compound; space group; system; functional; result
TiAl7; Fm-3m; +1% biaxial strain in the (001) plane; DFT-HSE06; "N(E) within ~0.2 eV of EF 0.543 states/eV per atom; strain energy per atom 0.217 meV per atom; average of the two in-plane principal stresses (tension taken as positive) 0.827 GPa"
YScAl2N4; I-4m2; -; DFT-PBEsol; formation enthalpy -1.44 eV per atom
MgCd5S6; C222; -; GLLB-SC; harmonic mean of the directional hole effective masses 0.474 mₑ
V2WMoS8; Imm2; -; HSE06+D3(BJ); total magnetic moment per atom 0.17 μB/atom